Computed values

1. La₃CI₅ (P-1): r²SCAN+rVV10 field gradient Vzz (C) -2.71 ×10²¹ V/m², field gradient's asymmetry (C) 0.04
2. Ta₃Be₂ (P4/mbm): r²SCAN field gradient Vzz (Be) 0.13 ×10²¹ V/m², field gradient's asymmetry (Be) 0.25, quadrupole coupling size (Be) 0.168 MHz, highest NQR line (Be) 0.085 MHz
3. Tl₃PbCl₅ (P4₁): r²SCAN+rVV10 field gradient Vzz (Pb) 7.67 ×10²¹ V/m², field gradient's asymmetry (Pb) 0.12
4. FeSn₄ (I4/mmm): r²SCAN field gradient Vzz (Fe) -5.85 ×10²¹ V/m², field gradient's asymmetry (Fe) 0.00, field gradient Vzz (Sn) 12.0 ×10²¹ V/m², field gradient's asymmetry (Sn) 0.38
5. yttrium dicarbide (YC₂) (C2/m): r²SCAN field gradient Vzz (Y) 3.83 ×10²¹ V/m², field gradient's asymmetry (Y) 0.01
6. RbLa₂CuSe₃S (Cmcm): r²SCAN+rVV10 field gradient Vzz (S) 7.36 ×10²¹ V/m², field gradient's asymmetry (S) 0.45, quadrupole coupling size (S) 12.4 MHz, highest NQR line (S) 6.38 MHz
7. Mo₃Mn₃C (Fd-3m): r²SCAN field gradient Vzz (Mo) -4.28 ×10²¹ V/m², field gradient's asymmetry (Mo) 0.98, quadrupole coupling size (Mo) 2.28 MHz, highest NQR line (Mo) 0.604 MHz, field gradient Vzz (C) 0.15 ×10²¹ V/m², field gradient's asymmetry (C) 0.00
8. Rb₃NpV₂Se₆ (C2/m): r²SCAN+rVV10 field gradient Vzz (V) 2.40 ×10²¹ V/m², field gradient's asymmetry (V) 0.13, quadrupole coupling size (V) 3.02 MHz, highest NQR line (V) 0.646 MHz